Computed values

At the r2SCAN level, an unsupported 1.13-nm-thick nanosheet with (110) faces, made of cobalt disilicide (CoSi2) (space group Fm-3m) (thickness: 6 atomic layers, top-side adsorbate: ordered O at 5 atoms/nm², temperature: 300 K, transport direction: [001]) (remark: not checked against measurements) shows a width-normalized ballistic conductance at ΔEF = -0.2 eV of 7.56 G₀/nm, a width-normalized ballistic conductance at ΔEF = -0.1 eV of 6.80 G₀/nm, a width-normalized ballistic conductance at ΔEF = +0.1 eV of 6.73 G₀/nm and a width-normalized ballistic conductance at ΔEF = +0.2 eV of 6.40 G₀/nm. At the r2SCAN level, an unsupported 0.63-nm-thick nanosheet with (100) faces, made of molybdenum (Mo) (space group Im-3m) (thickness: 4 atomic layers, top-side adsorbate: ordered Cl at 10.1 atoms/nm², temperature: 300 K, transport direction: [001]) (remark: not checked against measurements; the adsorbed atoms are so close that they probably repel and overlap) shows a ballistic conductance per unit width of 5.05 G₀/nm, a G_ballistic/A of 0.620 ×10¹⁵ S/m², a ballistic conductance per unit area normalised by its bulk value of 0.504 and a fraction of bulk conductivity at the same constant scattering time of 0.293. According to RPBE on rescaled r2SCAN geometries, an unsupported 0.69-nm-thick nanosheet with (111) faces, made of aluminium (Al) (space group Fm-3m) (thickness: 3 atomic layers, top-side adsorbate: ordered Cl at 7.3 atoms/nm², temperature: 300 K, transport direction: [10-1]) (remark: not checked against measurements; partly reconstructed from the ideal cut; the adsorbed atoms are so close that they probably repel and overlap) has a ballistic conductance per unit width of 13.4 G₀/nm, a G_ballistic/A of 1.48 ×10¹⁵ S/m², a ballistic conductance per unit area normalised by its bulk value of 1.03, a fraction of bulk conductivity at the same constant scattering time of 0.884 and a ballistic conductance ratio G/G_clean (same crystallographic direction) of 1.25. At the PBEsol on rescaled r2SCAN geometries level, an unsupported 1.07-nm-thick nanosheet with (0001) faces, made of elemental ruthenium (Ru) (space group P6_3/mmc) (thickness: 5 atomic layers, top-side adsorbate: ordered Cl at 7.9 atoms/nm², temperature: 300 K, transport direction: [11-20]) (remark: not checked against measurements; the adsorbed atoms are so close that they probably repel and overlap) shows a ballistic conductance per unit width of 18.9 G₀/nm, a G_ballistic/A of 1.38 ×10¹⁵ S/m², a ballistic conductance per unit area normalised by its bulk value of 0.938, a fraction of bulk conductivity at the same constant scattering time of 0.658 and a ballistic conductance ratio G/G_clean (same crystallographic direction) of 0.763. According to PBEsol, an unsupported 0.42-nm-thick nanosheet with (110) faces, made of platinum (Pt) (space group Fm-3m) (conduction along [1-10] at 300 K, 3 atomic planes thick) (remark: not checked against measurements) has a width-normalized ballistic conductance at ΔEF = -0.2 eV of 10.3 G₀/nm, a width-normalized ballistic conductance at ΔEF = -0.1 eV of 10.4 G₀/nm, a width-normalized ballistic conductance at ΔEF = +0.1 eV of 9.68 G₀/nm and a width-normalized ballistic conductance at ΔEF = +0.2 eV of 9.29 G₀/nm. At the RPBE on rescaled r2SCAN geometries level, an unsupported 1.3-nm-thick nanosheet with (110) faces, made of scandium trialuminide (Al3Sc) (space group Pm-3m) (9-atomic-layer slab, Al termination on both surfaces, 300 K, current ∥ [001]) (remark: not checked against measurements) shows a ballistic conductance per unit width of 10.3 G₀/nm, a G_ballistic/A of 0.608 ×10¹⁵ S/m², a ballistic conductance per unit area normalised by its bulk value of 1.06 and a fraction of bulk conductivity at the same constant scattering time of 0.795. At the RPBE on rescaled r2SCAN geometries level, an unsupported 0.66-nm-thick nanosheet with (111) faces, made of elemental rhodium (Rh) (space group Fm-3m) (thickness: 3 atomic layers, top-side adsorbate: ordered O at 8 atoms/nm², temperature: 300 K, transport direction: [10-1]) (remark: not checked against measurements; functionals differ widely on its moments) shows a ballistic conductance per unit width of 12.0 G₀/nm, a G_ballistic/A of 1.39 ×10¹⁵ S/m², a ballistic conductance per unit area normalised by its bulk value of 0.614, a fraction of bulk conductivity at the same constant scattering time of 0.346, a majority-spin fraction of the ballistic conductance of 52 % and a ballistic conductance ratio G/G_clean (same crystallographic direction) of 0.684. At the r2SCAN level, an unsupported 0.63-nm-thick nanosheet with (110) faces, made of ruthenium monoaluminide (RuAl) (space group Pm-3m) (thickness: 3 atomic layers, top-side adsorbate: ordered O at 7.9 atoms/nm², temperature: 300 K, transport direction: [001]) (remark: not checked against measurements; magnetic here, unlike the bulk, perhaps spuriously; functionals differ widely on its moments) shows a ballistic conductance per unit width of 8.43 G₀/nm, a G_ballistic/A of 1.03 ×10¹⁵ S/m², a ballistic conductance per unit area normalised by its bulk value of 0.815, a fraction of bulk conductivity at the same constant scattering time of 0.627, a majority-spin fraction of the ballistic conductance of 38 % and a ballistic conductance ratio G/G_clean (same crystallographic direction) of 1.01. According to PBEsol + non-self-consistent spin-orbit coupling on rescaled r2SCAN geometries, an unsupported 3.02-nm-thick nanosheet with (0001) faces, made of osmium (Os) (space group P6_3/mmc) (conduction along [1-100] at 300 K, 14 atomic planes thick) (remark: not checked against measurements) has a ballistic conductance per unit width of 45.6 G₀/nm, a G_ballistic/A of 1.17 ×10¹⁵ S/m², a ballistic conductance per unit area normalised by its bulk value of 1.07 and a fraction of bulk conductivity at the same constant scattering time of 0.973. According to r2SCAN, an unsupported 0.88-nm-thick nanosheet with (110) faces, made of copper (Cu) (space group Fm-3m) (conduction along [1-10] at 300 K, 7 atomic planes thick) (remark: not checked against measurements) has a ballistic conductance per unit width of 14.0 G₀/nm, a G_ballistic/A of 1.23 ×10¹⁵ S/m², a ballistic conductance per unit area normalised by its bulk value of 1.04 and a fraction of bulk conductivity at the same constant scattering time of 1.01. At the r2SCAN level, an unsupported 0.57-nm-thick nanosheet with (110) faces, made of copper dialuminide (CuAl2) (space group I4/mcm) ([1-1-1] transport at 300 K, 5-atomic-layer slab with two Al-terminated surfaces, each cleaved 1.35 Å above the underlying Al layer) (remark: not checked against measurements) shows a width-normalized ballistic conductance at ΔEF = -0.2 eV of 6.76 G₀/nm, a width-normalized ballistic conductance at ΔEF = -0.1 eV of 6.80 G₀/nm, a width-normalized ballistic conductance at ΔEF = +0.1 eV of 6.95 G₀/nm and a width-normalized ballistic conductance at ΔEF = +0.2 eV of 6.35 G₀/nm. At the PBEsol level, an unsupported 0.52-nm-thick nanosheet with (100) faces, made of cobalt metal (Co) (space group Fm-3m) (conduction along [001] at 300 K, 3 atomic planes thick) (remark: not checked against measurements) shows a ballistic conductance per unit width of 12.4 G₀/nm, a G_ballistic/A of 1.85 ×10¹⁵ S/m², a ballistic conductance per unit area normalised by its bulk value of 1.06, a fraction of bulk conductivity at the same constant scattering time of 1.15 and a majority-spin fraction of the ballistic conductance of 31 %.